According to SCAN, Ca3HfGeO7 (I4mm) has a hole effective mass mh* harmonically averaged over directions of 1.351 mₑ.

According to DFT-PBEsol, Zn2Cd4Se3Te3 (Cm) has a hole effective mass mh* harmonically averaged over directions of 0.143 mₑ.